Calculated properties

We ran r²SCAN on Pd6NbTa (P-6m2) and found that its atomic volume is 15.3 Å³ per atom.